ordered Cs0.5Li0.5Ge (space group Imm2, #44) | DFT-PBEsol | mass density 2.862 g/cm³ | average distance from each atom to its closest neighbor 2.700 Å | cell length a 4.848 Å | b-axis lattice constant 9.541 Å | cell length c 7.152 Å | average nearest-neighbor distance at the 8-coordinate Cs site 3.876 Å
SrHfRu2Ge2 (space group Pmn21), +2% uniaxial strain along [010] | LAK | electronic DOS in a window of about ±0.4 eV centered on the Fermi energy 0.545 states/eV per atom